Simulation summary

Within r2SCAN+rVV10, Fm-3m CoO(100) on F-43m CdSe(100) is found to have a work of separation of 0.85 J/m2, a closest atomic contact across the interface of 2.28 Å and an interface dipole of -0.35 eV. Within r2SCAN+rVV10, the I4/mmm WSi$_2$ (101)/P6$_3$/mmc LaSeF (10$\bar{1}$0) interface (remark: this method failed a lab check: work of separation) is found to have a work of separation of 0.45 J/m2. the R$\bar{3}$c AlF$_3$ (0001)/Immm CsS (011) interface was studied in r2SCAN+rVV10, where its work of separation equals 0.16 J/m2, its closest atomic contact across the interface equals 3.15 Å and its interface dipole equals 1.19 eV. Pm-3m CoAl(110) on Pm-3m LaB6(111) was studied in r2SCAN+rVV10, where its work of separation equals 2.28 J/m2, its closest atomic contact across the interface equals 2.04 Å and its work function difference (CoAl minus LaB$_6$) equals 1.04 eV. the I4/mmm WSi$_2$ (101)/I$\bar{4}$2d AgGaTe$_2$ (110) interface was studied in r2SCAN+rVV10 (remark: this method failed a lab check: work of separation), where its work of separation equals 1.26 J/m2. Ag (111) on Ti$_2$N (101) (anti-rutile structure) was studied in r2SCAN+rVV10, where its work of separation equals 2.19 J/m2, its work of adhesion (capped at twice the metal surface energy) equals 2.19 J/m2, its contact angle θ equals 39 degrees and its interface spacing equals 2.26 Å. Within r2SCAN+rVV10, R-3m RbDyS2(0001) on I4/m Ga2Te5(100) is found to have a work of separation of 0.26 J/m2, a closest atomic contact across the interface of 3.67 Å and an interface dipole of -2.94 eV. Within r2SCAN+rVV10, the I4/mmm Bi$_2$O$_2$Te (101)/I4$_1$/amd ZrSiO$_4$ (100) interface is found to have a work of separation of 0.57 J/m2, a closest atomic contact across the interface of 1.98 Å and an interface dipole of -1.36 eV. P42/mnm RuO2(110) on I4/mmm Sr3Ti2O7(001) was studied in r2SCAN+rVV10 (remark: this method failed a lab check: work of separation), where its work of separation equals 1.06 J/m2. Within r2SCAN+rVV10, the R$\bar{3}$m Ti$_5$Al$_2$C$_3$ (0001)/P6$_3$/mmc MoS$_2$ (0001) interface (remark: this method failed a lab check: work of separation) is found to have a work of separation of 2.99 J/m2. the Pm$\bar{3}$m TiRe (110)/C2/m Al$_2$O$_3$ (100) interface was studied in r2SCAN+rVV10 (remark: this method failed a lab check: work of separation), where its work of separation equals 1.00 J/m2. Mo (110) on Mo-terminated MoC (0001) (tungsten carbide structure) was studied in r2SCAN+rVV10, where its work of separation equals 5.71 J/m2, its work of adhesion (capped at twice the metal surface energy) equals 5.71 J/m2, its contact angle θ equals 46 degrees and its interface spacing equals 2.33 Å.